{"formula": "bare monoclinic HfO2(-111)", "case": "Si atom (in Cl2Si; bonded to 2 Cl, and to 2 O of the surface) of the adsorbed product of the step SiCl3* → SiCl2* + Cl* (earlier: Si2Cl6 dissociates at its bond to SiCl3; SiCl3 = trichlorosilyl), coverage 0.76 per nm²", "xc": "r2SCAN+rVV10", "remark": "the product may have lower forms", "minimum bond distance r_min(Si–Cl) [Å]": 2.00, "longest Si–Cl bond length [Å]": 2.09, "d_min(Si_ads–O_surf) [Å]": 1.62, "d_max(Si–O) to the surface [Å]": 1.63, "height along the surface normal, measured from the adsorbate-free slab's topmost heavy atom [Å]": 1.0}